Compound; Space group; Method; Result
CsBiPdF₆; Cm; r2SCAN; "distance between the nearest palladium and fluorine atoms 1.95 angstrom; distance between the nearest bismuth and fluorine atoms 2.07 angstrom; distance between the nearest cesium and fluorine atoms 2.90 angstrom"
SrCoNiAs2; I-4m2; r2SCAN; "distance between the nearest cobalt and arsenic atoms 2.34 angstrom; distance between the nearest nickel and arsenic atoms 2.34 angstrom; distance between the nearest strontium and arsenic atoms 3.26 angstrom"
Ca2Ti6O11N2; Cm; r2SCAN; "distance between the nearest titanium and oxygen atoms 1.81 angstrom; distance between the nearest titanium and nitrogen atoms 1.84 angstrom; distance between the nearest calcium and oxygen atoms 2.42 angstrom"
Li₂TaVSe₄; P6̄m2; r2SCAN; "distance between the nearest vanadium and selenium atoms 2.56 angstrom; distance between the nearest tantalum and selenium atoms 2.62 angstrom; distance between the nearest lithium and selenium atoms 2.67 angstrom"
Mn₄Co₈GaSi₃; R3̄m; r2SCAN; "distance between the nearest cobalt and silicon atoms 2.38 angstrom; distance between the nearest manganese and cobalt atoms 2.38 angstrom; distance between the nearest cobalt and gallium atoms 2.45 angstrom"
CaMnO₃; Cmcm; r2SCAN+U; "distance between the nearest manganese and oxygen atoms 1.90 angstrom; distance between the nearest calcium and oxygen atoms 2.29 angstrom"
CuHg₂NiF₈; P1̄; r2SCAN+U; "distance between the nearest copper and fluorine atoms 1.89 angstrom; distance between the nearest nickel and fluorine atoms 1.96 angstrom; distance between the nearest mercury and fluorine atoms 2.26 angstrom"
Rb₂TeO₃; P3̄; r2SCAN; "distance between the nearest tellurium and oxygen atoms 1.86 angstrom; distance between the nearest rubidium and oxygen atoms 2.84 angstrom"
Tb₂ZrSe₅; Pnma; r2SCAN; "distance between the nearest zirconium and selenium atoms 2.64 angstrom; distance between the nearest terbium and selenium atoms 2.94 angstrom"
TaRu₃; Pm3̄m; r2SCAN; distance between the nearest tantalum and ruthenium atoms 2.74 angstrom
MnSbTe; P3m1; r2SCAN+rVV10; "distance between the nearest manganese and tellurium atoms 2.69 angstrom; distance between the nearest manganese and antimony atoms 2.71 angstrom"
Y₂Ir₃Sn₅; Cmc2₁; r2SCAN; "distance between the nearest iridium and tin atoms 2.62 angstrom; distance between the nearest yttrium and iridium atoms 2.86 angstrom; distance between the nearest yttrium and tin atoms 3.12 angstrom"
Li6Ge2O7; P21/c; r2SCAN; "distance between the nearest germanium and oxygen atoms 1.73 angstrom; distance between the nearest lithium and oxygen atoms 1.85 angstrom"
Sc₄Bi₂N; I4/mmm; r2SCAN; "distance between the nearest scandium and nitrogen atoms 2.21 angstrom; distance between the nearest scandium and bismuth atoms 3.06 angstrom"
Ti₄V₂In₅; P2/m; r2SCAN; "dNN(V–V) 1.99 angstrom; distance between the nearest titanium and vanadium atoms 2.64 angstrom; distance between the nearest vanadium and indium atoms 2.92 angstrom; dNN(In–In) 2.93 angstrom"
Sc₆AuP₂Se₃; C2/m; r2SCAN; "distance between the nearest scandium and phosphorus atoms 2.61 angstrom; distance between the nearest scandium and selenium atoms 2.70 angstrom; distance between the nearest scandium and gold atoms 2.73 angstrom"
C₅H₉NO₆S; P1̄; r2SCAN+rVV10; "distance between the nearest hydrogen and oxygen atoms 1.02 angstrom; distance between the nearest hydrogen and nitrogen atoms 1.03 angstrom; distance between the nearest carbon and hydrogen atoms 1.09 angstrom; distance between the nearest carbon and oxygen atoms 1.22 angstrom; distance between the nearest hydrogen and sulfur atoms 1.35 angstrom"
Y₄Ni₃FeO₁₂; P1̄; r2SCAN+U; "distance between the nearest iron and oxygen atoms 1.92 angstrom; distance between the nearest nickel and oxygen atoms 1.93 angstrom; distance between the nearest yttrium and oxygen atoms 2.24 angstrom"
SrCu₄Si₂; I4/mcm; r2SCAN; "dNN(Cu–Cu) 2.35 angstrom; distance between the nearest copper and silicon atoms 2.41 angstrom; distance between the nearest strontium and copper atoms 3.03 angstrom"
LiBC₂O₄F₂·2H₂O; P2₁/c; r2SCAN+rVV10; "distance between the nearest hydrogen and oxygen atoms 0.97 angstrom; distance between the nearest carbon and oxygen atoms 1.21 angstrom; distance between the nearest boron and fluorine atoms 1.37 angstrom; distance between the nearest lithium and oxygen atoms 2.02 angstrom"
Ca₂Pt₆SiB; R3̄m; r2SCAN; "distance between the nearest platinum and boron atoms 2.10 angstrom; distance between the nearest platinum and silicon atoms 2.45 angstrom; distance between the nearest calcium and platinum atoms 3.04 angstrom"
C12H8BrClN2O4; P-1; r2SCAN+rVV10; "distance between the nearest carbon and chlorine atoms 1.73 angstrom; distance between the nearest carbon and bromine atoms 1.90 angstrom"
Cs2PbCu2Br6; C2/m; r2SCAN+rVV10; "distance between the nearest copper and bromine atoms 2.35 angstrom; distance between the nearest lead and bromine atoms 2.98 angstrom; distance between the nearest cesium and bromine atoms 3.65 angstrom"
CaPd₂PtB; P4mm; r2SCAN; "distance between the nearest platinum and boron atoms 2.01 angstrom; distance between the nearest palladium and boron atoms 2.19 angstrom; distance between the nearest calcium and platinum atoms 2.90 angstrom"